ωB97M-V//ωB97X-D3(BJ) gives the gas-phase dissociative electron attachment e⁻ + SnH3(NiPr2) → SnH2(NiPr2) + H⁻ (remark: not checked against measurements) a thermochemical threshold energy at 0 K of 2.25 eV.